Within MACE-MPA-0 (machine-learned potential), LaLuO3 (P21/m) (+1% biaxial strain in the (001) plane) is found to have a strain energy of 1.002 meV atom⁻¹ and a mean in-plane stress σ_∥ (positive = tensile) of 1.051 GPa. CdZnSe₂ (R3m) (biaxially strained by +2% in the (0001) plane) was studied in PET-OMAD-S+D3(BJ) (machine-learned potential), where its strain energy equals 6.049 meV atom⁻¹ and its mean in-plane stress σ_∥ (positive = tensile) equals 1.944 GPa. Within PET-OMAD-S+D3(BJ) (machine-learned potential), Mo₂SSe₂Te (Cm) ([001] axis strained uniaxially by -1.2%) is found to have a strain energy of 1.408 meV atom⁻¹ and a uniaxial stress σ (positive in tension) of -2.006 GPa. Within MACE-MPA-0 (machine-learned potential), FeCoNi (Amm2) (biaxially strained by +1.5% in the (001) plane) is found to have a strain energy of 4.824 meV atom⁻¹ and a mean in-plane stress σ_∥ (positive = tensile) of 4.366 GPa. MgZnSe2 (R-3m) (+2% uniaxial strain along [0001]) was studied in GGA-PBE, where its strain energy equals 2.536 meV atom⁻¹ and its uniaxial stress σ (positive in tension) equals 2.092 GPa. A free-standing 2D crystal of WSSe (+1.5% in-plane biaxial strain) was studied in rSCAN, where its strain energy equals 6.835 meV atom⁻¹ and its mean in-plane 2D stress (positive = tensile) equals 2.454 N/m. Ba₂SnTiO₆ (P4/mmm) (biaxially strained by +3% in the (110) plane) was studied in GGA-PBEsol, where its strain energy equals 21.49 meV atom⁻¹ and its mean in-plane stress σ_∥ (positive = tensile) equals 8.329 GPa. A free-standing 2D crystal of Mo₂SSe₃ (uniaxial strain of +1% parallel to the shortest primitive vector) was studied in SevenNet-0 (machine-learned potential), where its strain energy equals 0.654 meV atom⁻¹ and its uniaxial stress (tension positive) equals 0.669 N/m. Within GGA-PBEsol, HfPtSi (Pnma) (biaxially strained by +1% in the (001) plane) is found to have a strain energy of 3.526 meV atom⁻¹ and a mean in-plane stress σ_∥ (positive = tensile) of 3.581 GPa. Within rev-vdW-DF2, Pb₈S₃Se₅ (Pm) (biaxially strained by +0.8% in the (001) plane) is found to have a strain energy of 1.287 meV atom⁻¹ and a mean in-plane stress σ_∥ (positive = tensile) of 0.960 GPa. antiperovskite Y₃InC (biaxially strained by -2.4% in the (110) plane) was studied in PET-OMat-S (machine-learned potential), where its strain energy equals 16.37 meV atom⁻¹ and its mean in-plane stress σ_∥ (positive = tensile) equals -4.738 GPa. Within rigid-ion Morse (force field), Zr3GeO8 (I-42m) (+0.8% biaxial strain in the (001) plane) is found to have a strain energy of 2.699 meV atom⁻¹ and a mean in-plane stress σ_∥ (positive = tensile) of 4.813 GPa. Within GFN1-xTB (tight binding), Co4NiSi10 (C2/m) (-3.6% uniaxial strain along [010]) is found to have a strain energy of 5.711 meV atom⁻¹ and a uniaxial stress σ (positive in tension) of -3.407 GPa. Cd₂ZnSe₃ (I-4m2) (biaxially strained by -1% in the (001) plane) was studied in Stillinger-Weber (force field), where its strain energy equals 1.663 meV atom⁻¹ and its mean in-plane stress σ_∥ (positive = tensile) equals -1.036 GPa. Within r²SCAN, NbSb₂ (C2/m) (biaxially strained by +1.6% in the (010) plane) is found to have a strain energy of 7.470 meV atom⁻¹ and a mean in-plane stress σ_∥ (positive = tensile) of 3.254 GPa. Within MACE-MPA-0 (machine-learned potential), orthorhombic MnCoSi (Pnma) (+4.5% shear strain between [010] and [100]) is found to have a strain energy of 10.13 meV atom⁻¹ and a shear stress of 5.996 GPa. Within MACE-MPA-0 (machine-learned potential), Mn₂FePtNi₁₂ (Pmmm) (biaxially strained by -2% in the (010) plane) is found to have a strain energy of 8.104 meV atom⁻¹ and a mean in-plane stress σ_∥ (positive = tensile) of -5.892 GPa. Within CHGNet 0.3.0 (machine-learned potential), CsScMo2O8 (P-3m1) (-0.5% uniaxial strain along [1-100]) is found to have a strain energy of 0.088 meV atom⁻¹ and a uniaxial stress σ (positive in tension) of -0.228 GPa. Within PET-OMat-S (machine-learned potential), RuCoNiAl₆ (P-3m1) (under biaxial strain of +2% in the (0001) plane, other dimensions fixed) is found to have a strain energy of 9.371 meV atom⁻¹ and a mean in-plane stress σ_∥ (positive = tensile) of 4.617 GPa. α-Si₃N₄ (biaxially strained by -1.5% in the (11-20) plane) was studied in GGA-PBEsol, where its strain energy equals 6.994 meV atom⁻¹ and its mean in-plane stress σ_∥ (positive = tensile) equals -7.004 GPa. Within Tersoff (force field), Si₅Ge₃ (P-43m) (biaxially strained by -3% in the (110) plane) is found to have a strain energy of 24.24 meV atom⁻¹ and a mean in-plane stress σ_∥ (positive = tensile) of -6.386 GPa. Within GGA-PBEsol, CaBe2As2 (P-3m1) (+1% uniaxial strain along [0001]) is found to have a strain energy of 0.685 meV atom⁻¹ and a uniaxial stress σ (positive in tension) of 1.333 GPa. Within PET-OMat-S+D3(BJ) (machine-learned potential), Ti2CO2 (I-4m2) (+1.2% biaxial strain in the (110) plane) is found to have a strain energy of 1.249 meV atom⁻¹ and a mean in-plane stress σ_∥ (positive = tensile) of 1.427 GPa. Within PET-OMat-S (machine-learned potential), hcp Zn ([0001] axis strained uniaxially by +2%) (remark: doubtful: it relaxed to a cell whose proportions differ from the given one's by over 8%) is found to have a strain energy of 0.229 meV atom⁻¹ and a uniaxial stress σ (positive in tension) of 0.254 GPa.